Calculated properties

AuNiSn, (001) thin film, approximately 12 Å thick by DFT (PBEsol) → density of states within about 0.2 eV of the Fermi level 0.680 states/eV per atom
Co2NiSi6 (Immm, no. 71), (100) facet, 7.5 Å thick film by DFT (PBEsol) → density of states within about 0.2 eV of the Fermi level 0.514 states/eV per atom